DFT results

formula, space group, case, functional, "exfoliation energy (HSE06, no vdW correction) [meV Å⁻²]"
BrGaTe, "Pnnm, #58", "scheme: MBD-FI, parts: layers", HSE06 without dispersion (on r²SCAN+D3's structures), -1.4